Within LDA, In2PSb in P-4m2, #115 (remark: doubtful) is found to have an isotropic shear modulus μ (Hill approximation) of 24.71 GPa, a Young's modulus (Voigt–Reuss–Hill average) of 64.67 GPa, a C11 of 91.50 GPa, a C12 of 33.64 GPa, a C13 of 44.03 GPa and a C33 of 81.16 GPa.